Computed values

DFT (r2SCAN) run on monoclinic HfO2, scandium-copper pair (Sc_{Hf}–Cu_{i}), N↑ − N↓ equivalent to 0 μB at q = 0 and 1 μB at q = -1, higher-lying local minimum at q = 0 (remark: one charge is never the lowest (negative U); the host also self-traps holes; such barriers missed their lab check, and real ones can be far lower) finished: classical barrier for hole capture at charge state -1 (configuration-coordinate diagram) = 2.46 eV
DFT (r2SCAN) run on β-Ga2O3 (C2/m), vacancy-hydrogen pair (V_{Ga}–H_{i}), Ga site with 4 O ligands, mean bond length 1.84 Å, net spin moment 1 μB when the charge is -1 and 0 μB when it is -2, metastable geometry at charge -2 (remark: such barriers missed their lab check, and real ones can be far lower) finished: ΔEb for electron capture, q = -1 (classical, from potential energy curves along the configuration coordinate) = 0.05 eV, Marcus barrier for conduction-band electron capture by the -1 charge state = 0.09 eV